PET-OMAD-S+D3(BJ) (machine-learned potential) predicts that Ag1 Ga2 Li1 Se4 [I-42m] has a volume of 22.5 Å³ per atom.
DFT (PBEsol) gives SrMgZn [P4/nmm] a volume of 27.2 Å³ per atom.
vdW-DF-cx predicts that Cd4HgSSeTe3 [Cm] has a volume of 30.9 Å³ per atom.
hybrid DFT (HSE06) gives Al3 Ca1 Fe2 [P4/mmm] a volume of 16.7 Å³ per atom.
PBEsol+D3(BJ) gives Ga3 Si1 Sr1 [I4mm] (with the lattice vectors of SrAl3Si) (remark: doubtful) a density of states within about 0.2 eV of the Fermi level of 0.350 states/eV per atom.
AM05 gives Cs1 Nb1 Rb2 Se3 Te1 [Cm] (uniaxial [010] strain of +1%) a calculated band gap of 1.84 eV.
DFT (r2SCAN) predicts that Ni1 Sn4 [I4/mmm] (ε_biax = +1.2% in the (001) plane) has a calculated band gap of 0.00 eV.
WC predicts that Li1 S2 Sc1 [P-3m1] has a calculated band gap of 1.30 eV.